PBE gives a slab cut parallel to the (10-10) plane of elemental ruthenium (Ru) (roughly 12 Å in thickness, outermost Ru sites occupied by Fe) a ⟨dNN⟩ of 2.609 Å, a thickness d from the bottommost to the topmost atom of 9.785 Å and a nearest-neighbour separation between a substitutional atom and the host film of 2.567 Å. PBEsol predicts that an ordered Mg0.5Zn0.5S0.25Te0.75(010) slab (space group Cm) (4.3 Å thick film) has a ⟨dNN⟩ of 2.441 Å, an extent of the slab's atomic coordinates along the surface normal of 2.940 Å and a shortest interatomic distance of 2.235 Å. PBE+D3(BJ) gives a 2D sheet of SnPt2SSe5 (space group Cm) (2-layer-thick film) a ⟨dNN⟩ of 2.504 Å, a thickness d from the bottommost to the topmost atom of 8.477 Å and an average layer-to-layer distance of 5.405 Å. PBEsol gives a CsLaCdN2(100) slab (space group Cmc2_1) (7.4 Å thick film) a ⟨dNN⟩ of 2.381 Å, an extent of the slab's atomic coordinates along the surface normal of 6.787 Å and a shortest interatomic distance of 2.108 Å. PBEsol gives the (100) facet of bismuth oxyselenide (Bi2O2Se) (space group I4/mmm) (7.7 Å thick film) a ⟨dNN⟩ of 2.311 Å, an extent of the slab's atomic coordinates along the surface normal of 6.049 Å and a shortest interatomic distance of 2.092 Å. PBE+D3(BJ) gives a 2D sheet of gallium monosulfide (GaS) (space group R-3m) (1-layer) a ⟨dNN⟩ of 2.346 Å, a thickness d from the bottommost to the topmost atom of 4.630 Å and an a-axis lattice constant of 3.597 Å. LDA gives a CoFe(110) slab (space group Pm-3m) (7.8 Å thick film) a ⟨dNN⟩ of 2.351 Å, an extent of the slab's atomic coordinates along the surface normal of 5.923 Å and a shortest interatomic distance of 2.307 Å. PBE+D3(BJ) gives a 2D sheet of 1T-niobium(IV) selenide (1-layer) a ⟨dNN⟩ of 2.602 Å, a thickness d from the bottommost to the topmost atom of 3.374 Å and an a-axis lattice constant of 3.431 Å. PBE+D3(BJ) gives a 2D sheet of ordered BiSbSe0.5S0.5Te2 (space group Cm) (1-layer) a ⟨dNN⟩ of 2.932 Å, a thickness d from the bottommost to the topmost atom of 7.392 Å, an a-axis lattice constant of 4.201 Å and a b-axis lattice constant of 7.278 Å. PBE gives a (110) film of InAs (about 13 Å thick, with Sb for the outermost As) a ⟨dNN⟩ of 2.682 Å, a thickness d from the bottommost to the topmost atom of 11.98 Å and a nearest-neighbour separation between a substitutional atom and the host film of 2.797 Å. PBEsol gives the (100) surface of MnP-type PtGe (space group Pnma) (11.5 Å film) a ⟨dNN⟩ of 2.482 Å, an extent of the slab's atomic coordinates along the surface normal of 10.63 Å and a shortest interatomic distance of 2.439 Å. PBEsol gives a TiMoN2(10-10) slab (space group P-3m1) (4.9 Å thick film) a ⟨dNN⟩ of 2.032 Å, an extent of the slab's atomic coordinates along the surface normal of 3.647 Å and a shortest interatomic distance of 1.952 Å. PBE gives a rutile vanadium(IV) oxide(001) slab (space group P4_2/mnm) (5.7 Å thick film) a ⟨dNN⟩ of 1.776 Å, an extent of the slab's atomic coordinates along the surface normal of 4.489 Å and a shortest interatomic distance of 1.744 Å. PBEsol gives a (0001) film of Sb (about 15 Å thick, with Sn for the outermost Sb) a ⟨dNN⟩ of 2.924 Å, a thickness d from the bottommost to the topmost atom of 12.80 Å and a nearest-neighbour separation between a substitutional atom and the host film of 2.900 Å. PBE predicts that an In3P2As(11-20) slab (space group P3m1) (4.3 Å thick film) has a ⟨dNN⟩ of 2.533 Å, an extent of the slab's atomic coordinates along the surface normal of 2.867 Å and a shortest interatomic distance of 2.509 Å. PBEsol predicts that a slab cut parallel to the (001) plane of rubidium bromide (RbBr) (roughly 10 Å in thickness, outermost Rb sites occupied by Cs) has a ⟨dNN⟩ of 3.422 Å, a thickness d from the bottommost to the topmost atom of 7.098 Å and a nearest-neighbour separation between a substitutional atom and the host film of 3.423 Å. PBE gives a SrNi2Ge2(100) slab (space group I4/mmm) (8.4 Å thick film) a ⟨dNN⟩ of 2.488 Å, an extent of the slab's atomic coordinates along the surface normal of 6.653 Å and a shortest interatomic distance of 2.306 Å. PBEsol gives a (100) film of CeFeSi (about 8 Å thick (on the ordered crystal's own axes), with Sn for the outermost Si) a ⟨dNN⟩ of 2.454 Å, a thickness d from the bottommost to the topmost atom of 6.950 Å and a nearest-neighbour separation between a substitutional atom and the host film of 2.573 Å. LDA predicts that an ordered Mg0.5Zn0.5O(110) slab (space group P4/mmm) (8.4 Å thick film) has a ⟨dNN⟩ of 2.086 Å, an extent of the slab's atomic coordinates along the surface normal of 6.401 Å and a shortest interatomic distance of 2.071 Å. PBE gives a rock-salt zirconium(III) nitride(110) slab (space group Fm-3m) (9.8 Å thick film) a ⟨dNN⟩ of 2.217 Å, an extent of the slab's atomic coordinates along the surface normal of 7.952 Å and a shortest interatomic distance of 2.177 Å. PBE gives a tetragonal tungsten silicide(001) slab (space group I4/mmm) (15.7 Å thick film) a ⟨dNN⟩ of 2.582 Å, an extent of the slab's atomic coordinates along the surface normal of 14.28 Å and a shortest interatomic distance of 2.546 Å. PBEsol gives a rock-salt columbium carbide(001) slab (space group Fm-3m) (8.9 Å thick film) a ⟨dNN⟩ of 2.130 Å, an extent of the slab's atomic coordinates along the surface normal of 6.742 Å and a shortest interatomic distance of 2.037 Å. r2SCAN predicts that a NbVO5(010) slab (space group Cm) (3.7 Å thick film) has a ⟨dNN⟩ of 1.736 Å, an extent of the slab's atomic coordinates along the surface normal of 2.764 Å and a shortest interatomic distance of 1.600 Å. PBE gives an In2GaAs2Sb(11-20) slab (space group P3m1) (6.6 Å thick film) a ⟨dNN⟩ of 2.616 Å, an extent of the slab's atomic coordinates along the surface normal of 5.330 Å and a shortest interatomic distance of 2.458 Å. PBEsol predicts that the (110) surface of RhAl3 (space group P4/mmm) (6.0 Å film) has a ⟨dNN⟩ of 2.592 Å, an extent of the slab's atomic coordinates along the surface normal of 4.164 Å and a shortest interatomic distance of 2.518 Å. PBE predicts that an InLiO(110) slab (space group P4/mmm) (8.6 Å thick film) has a ⟨dNN⟩ of 2.118 Å, an extent of the slab's atomic coordinates along the surface normal of 7.037 Å and a shortest interatomic distance of 1.974 Å. PBE predicts that a Sr2AgAuBi2(11-20) slab (space group P-6m2) (9.8 Å thick film) has a ⟨dNN⟩ of 2.957 Å, an extent of the slab's atomic coordinates along the surface normal of 8.073 Å and a shortest interatomic distance of 2.774 Å. PBEsol predicts that the (010) surface of NiSb2 (space group Pnnm) (6.3 Å film) has a ⟨dNN⟩ of 2.486 Å, an extent of the slab's atomic coordinates along the surface normal of 4.771 Å and a shortest interatomic distance of 2.480 Å. rev-vdW-DF2 gives a 2D sheet of PbFBr (space group P4/nmm) (2-layer-thick film) a ⟨dNN⟩ of 2.760 Å, a thickness d from the bottommost to the topmost atom of 13.51 Å and an average layer-to-layer distance of 7.879 Å. PBEsol predicts that the (10-10) surface of InAlO3 (space group P63/mmc) (5.6 Å film) has a ⟨dNN⟩ of 1.894 Å, an extent of the slab's atomic coordinates along the surface normal of 4.648 Å and a shortest interatomic distance of 1.746 Å. PBEsol predicts that an ε-FeSi-type nickel monosilicide(001) slab (8.9 Å thick film) has a ⟨dNN⟩ of 2.313 Å, an extent of the slab's atomic coordinates along the surface normal of 7.651 Å and a shortest interatomic distance of 2.259 Å. r2SCAN predicts that an YScInN3(010) slab (space group Imm2) (7.0 Å thick film) has a ⟨dNN⟩ of 2.293 Å, an extent of the slab's atomic coordinates along the surface normal of 4.708 Å and a shortest interatomic distance of 2.239 Å.